DFT results

Calculations on InSc2AlO6 [No. 146] with PBEsol yield an InSc3O6–InAl3O6 mixing energy (R3 endmembers as reference) of 14.08 meV per atom.